crystal	system	functional	remark	adsorption energy (negative if bound) [eV]
HCHO adsorbed on hydroxylated α-cristobalite SiO2(101) with 4.9 single Si–OH groups per nm²	molecular adsorbate, areal density 0.61 nm⁻²	rev-vdW-DF2//r2SCAN+rVV10	the same calculation in r2SCAN+rVV10 missed its lab check; at best metastable, as a reacted form is lower in r2SCAN+rVV10	-0.52